First-principles data

When LaC3N3 (Fm-3m, no. 225) is calculated with HSE06 hybrid DFT, the calculated band gap Eg is 5.8 eV.